Simulation summary

Ba2CuSb3 [Fmmm] was studied in r2SCAN+rVV10, where its field gradient Vzz (Cu) equals -2.85 ×10²¹ V/m², its field gradient's asymmetry (Cu) equals 0.57, its quadrupole coupling size (Cu) equals 15.2 MHz and its highest NQR line (Cu) equals 7.98 MHz.